Simulation summary

Formula; Symmetry; System; Functional; Remark; Result
COOH on Rh(111) with 2.5 Me-amd nm⁻² preadsorbed; -; 1.57 nm² cell, Me-amd: N,N'-dimethylacetamidinate; RPBE//rev-vdW-DF2; the same calculation in rev-vdW-DF2 missed its lab check on clean surfaces; formation energy relative to H2O(g), CH4(g) and H2(g) 2.11 eV
β-trisilicon tetranitride; #176; (Si_{N}–Hf_{Si}) defect complex, in its lowest form at each charge; r2SCAN; not checked against measurements; defect relaxation volume for q = 0 14.4 Å³
AlCl3 adsorbed on Al/Ir-terminated IrAl(110) precovered with 9.8 F per nm²; -; 1.02 nm² cell; RPBE//rev-vdW-DF2; "the same calculation in rev-vdW-DF2 missed its lab check on clean surfaces; the surface itself rearranges; the layer rearranges into a lower form than its reference; an adsorbed state may be short-lived; it may split as it lands; the layer has a lower arrangement that the search missed; the search may have missed a lower arrangement of the layer; may include a further rebuilding of the surface; it binds differently on the clean surface"; ΔE_ads relative to the clean surface (positive = weaker adsorption) 0.24 eV
zircon-type hafnium(IV) silicate; -; Au_{i} center, in the lowest form on its migration path; r2SCAN; not checked against measurements; "V_rel (q = +1, EF = VBM) 14.0 Å³; relaxation volume at charge +1, Fermi level at the bottom of the conduction band 18.0 Å³"
In-Ga-Zn oxide (amorphous, 2:1:2 metal atomic ratio); -; "In atom (with a share of the trapped electrons; neighbours O at 2.08, 2.12 and 2.13 Å; nearest metal Ga at 2.65 Å; 2.03 Å from the defect) at an O vacancy holding one H (charge -1; as H on metal; the missing O was bonded to 1 In, 1 Ga and 1 Zn; nearest metals Ga at 1.5 Å, Zn at 1.9 Å, In at 2.0 Å, Zn at 3.4 Å and Zn at 3.7 Å)"; LAK ΔSCF on r2SCAN geometries; "not checked against measurements; a learned potential made the glass; it may ionize in a larger cell; metals trap two of the electrons, and in HSE06 such forms are almost never as stable as charge +1; without the cell's charged background, about 0.2 eV higher per unit of positive charge"; ΔBE(In 3d) relative to the In mean in the defect-free film -0.84 eV
bare monoclinic ZrO2(-111); -; "etch step *ZrCl + *O + HCl(g) → *ZrCl-Cl + *O-H, where Cl is shared with Zr (HCl splitting its H-Cl bond; once the site has reacted with 1 HCl), 1.33 nm² cell"; r2SCAN+rVV10; -; length of the newly formed Zr-Cl bond in the product 2.85 Å
amorphous Al2O3 surface at a coverage of 7.2 F atoms per nm²; -; "O atom (bonded to H and O; donating an H bond to F) of intact adsorbed H2O2, coverage 0.90 per nm²"; PBEsol ΔSCF on r2SCAN+rVV10 geometries; "not checked against measurements; one small patch, and a learned potential made the glass; the surface is metastable, as it has a lower form; a bond of the surface opens; less sure, as electrons probably drifted into a level that the hole pulls down"; O 1s binding energy shift relative to the O atom bonded to H and O in gas-phase H2O2 0.03 eV
amorphous indium-zinc oxide (2:1 In:Zn); -; "O atom (of a hydroxyl; neighbours Zn at 2.13 Å (which has 5 O), In at 2.17 Å (6 O), In at 2.27 Å (6 O); H at 0.978 Å; 0.98 Å from the defect) at interstitial H (charge +1; as a hydroxyl; nearest metals Zn at 2.4 Å, In at 2.5 Å, Zn at 2.5 Å, In at 2.9 Å and Zn at 3.1 Å)"; r2SCAN ΔSCF; "a learned potential made the glass; without the cell's charged background, about 0.2 eV higher per unit of positive charge"; ΔBE(O 1s) relative to the O mean in the defect-free film 1.28 eV
α-cristobalite SiO2(101) with a single-silanol density of 4.9 nm⁻²; -; "band of the O-H stretch of weakly hydrogen-bonded OH bonded to Si (the lower in wavenumber of 2 such; one mode per cell) at the reacting site before the step O-HfI3* + NH3 → O-HfI2(NH2)* + HI (earlier: HfI4 binds at O-H and loses I as HI), 1.6 nm² cell"; rev-vdW-DF2; not checked against measurements; absolute IR intensity A per cell (E-field perpendicular to the surface) 130 km/mol
amorphous Al2O3 on amorphous SiO2; -; "O atom (bonded to 3 Al at 1.71 to 1.84 Å; 2.3 Å from the defect's centre; 2.8 Å into the amorphous Al2O3 from the interface) at an O vacancy (charge +2; 2.6 Å into the amorphous Al2O3 from the interface) in a stack"; HSE06 ΔSCF; "atoms' shifts narrowly missed their lab check; one small model of the interface; not converged with the cell's size"; O 1s core-level shift relative to the same atom in the defect-free structure 2.38 eV
one Sc-for-Al substitution 5.8 Å deep in RuAl(100) with Al termination; -; -; rev-vdW-DF2; -; "height of the scandium atom over the uppermost atoms of the pristine surface -5.77 Å; Sc displacement from the ideal lattice site 0.03 Å; shortest Sc–Ru distance 2.66 Å; shortest Sc–Al distance 2.98 Å; Bader charge on Sc 1.36 e; maximum host-atom displacement Δr_max 0.10 Å"
amorphous indium-gallium oxide (2:1 In:Ga); -; "Ga atom (bonded to 4 O; to 5 O without the defect; 3.93 Å from the defect) at an O vacancy (charge +2; the missing O was bonded to 2 In and 1 Ga; nearest metals Ga at 1.9 Å, In at 2.5 Å, In at 2.8 Å, In at 3.2 Å and In at 3.6 Å)"; r2SCAN; "not checked against measurements; a learned potential made the glass; includes a lasting rearrangement of the glass; without the cell's charged background, about 0.2 eV higher per unit of positive charge; with the core hole its sign may differ"; "initial-state chemical shift of the Ga 1s binding energy from its mean in the defect-free film 0.10 eV; initial-state Ga 1s core-level binding energy shift relative to the same atom in the defect-free structure 0.29 eV"
amorphous indium-gallium oxide (1:1 In:Ga); -; "O atom (bonded to 3 In and 1 Ga; 2.99 Å from the defect) at interstitial H (charge +1; as a hydroxyl; nearest metals Ga at 2.5 Å, In at 2.6 Å, In at 2.9 Å, Ga at 3.1 Å and Ga at 3.2 Å)"; r2SCAN; "not checked against measurements; a learned potential made the glass; without the cell's charged background, about 0.2 eV higher per unit of positive charge; with the core hole its sign may differ"; "initial-state chemical shift of the O 1s binding energy from its mean in the defect-free film 0.01 eV; initial-state O 1s core-level binding energy shift relative to the same atom in the defect-free structure 0.10 eV"
exit-channel complex of the gas-phase MoF6 + In(CH3)3 → Mo(CH3)F5 + In(CH3)2F ligand exchange; -; singlet; ωB97X-D3(BJ); -; "r_In–F (bond formed during the reaction) 2.18 Å; bond order (Mayer) of the In–F bond formed on going from reactants to products 0.27"
AlH2* + CuI* → AlH2I* + Cu* on Al/Cu-terminated θ-CuAl2(101); -; -; rev-vdW-DF2; -; "r(Cu···I) of the scissile bond in the transition structure 3.21 Å; Al···I distance in the TS geometry (bond making) 2.86 Å; ν_imag of the transition state (magnitude, slab frozen) 31 cm^-1; net charge on the adsorbate at the saddle point (Bader partitioning) -1.14 e; ZPE(TS) − ZPE(reactant state) 0.00 eV"
amorphous indium-zinc oxide (1:5 In:Zn); -; "Zn atom (neighbours O at 1.88, 1.89 and 1.89 Å; nearest metal Zn at 2.74 Å; 2.58 Å from the defect) at an O vacancy (charge +2; the missing O was bonded to 2 In and 2 Zn; nearest metals Zn at 2.0 Å, In at 2.4 Å, Zn at 2.6 Å, In at 2.9 Å and Zn at 3.3 Å)"; LAK on r2SCAN geometries; "such values missed their lab check; a learned potential made the glass"; "⁶⁷Zn quadrupole coupling C_Q (eQV_zz/h) 54.7 MHz; quadrupole asymmetry parameter η 0.11"